Q: What does GGA-PBE give for antimony replacing nickel (Sb_Ni) in CoNiO₂ (R3̄m) (1/7 substitution)?
A: The DOS near EF (about ±0.4 eV) is 0.624 states/eV per atom, the near-EF spin polarization is -68.89 %, the cell spin magnetic moment is 8.002 μ_B and the largest local magnetic moment (spin contribution) is 2.314 μ_B.

Q: What does GGA-PBEsol give for NbO₈Ti₃ (Cmmm)?
A: The DOS near EF (about ±0.4 eV) is 0.483 states/eV per atom.

Q: What does GGA-PBE give for a neutral tungsten-site vacancy (V_W) in S₂Se₂TaW (P3m1) (24-atom supercell)?
A: The DOS near EF (about ±0.4 eV) is 0.632 states/eV per atom.

Task: estimate the rSCAN result for CCrSiV (R3m).
Answer: DOS near EF (about ±0.4 eV) 0.507 states/eV per atom, near-EF spin polarization 2.07 % and largest local magnetic moment (spin contribution) 2.438 μ_B

Task: estimate the rVV10 result for bismuth replacing tellurium (Bi_Te) (site 3 of 3) in Hf₂SeTe₃ (P3m1) (1/12 substitution).
Answer: DOS near EF (about ±0.4 eV) 0.506 states/eV per atom

Q: What does GGA-PBE give for a neutral gallium-site vacancy (V_Ga) in CGaSc₃ (Pm3̄m) (35-atom supercell)?
A: The DOS near EF (about ±0.4 eV) is 0.436 states/eV per atom.

Q: What does PBE+D3(BJ) give for arsenic replacing tellurium (As_Te) in SeTeZr (P6̄m2) (with 12.5% arsenic) (remark: doubtful: the average over energy may be far from the value at the Fermi level itself, and can even change the other way)?
A: The DOS near EF (about ±0.4 eV) is 0.538 states/eV per atom.

Task: estimate the r2SCAN+D3(BJ) result for a neutral Sn-on-Te antisite in Sn4S4SeTe3 (R3m) (24-atom cell).
Answer: DOS near EF (about ±0.4 eV) 0.316 states/eV per atom

Task: estimate the GGA-PBE result for N₃Ti₂Zr (I4/mmm).
Answer: DOS near EF (about ±0.4 eV) 0.400 states/eV per atom

Task: estimate the r²SCAN result for yttrium tetraboride (YB₄) (P4/mbm).
Answer: DOS near EF (about ±0.4 eV) 0.106 states/eV per atom

Task: estimate the LDA result for As substituting for S (site 1 of 7) in Ta2Mo2S7Te (Cm) (14.3% As).
Answer: DOS near EF (about ±0.4 eV) 0.497 states/eV per atom

Task: estimate the GGA-PBE result for a neutral O interstitial in Ta2NbN3 (P-62c) (36-atom cell).
Answer: DOS near EF (about ±0.4 eV) 0.105 states/eV per atom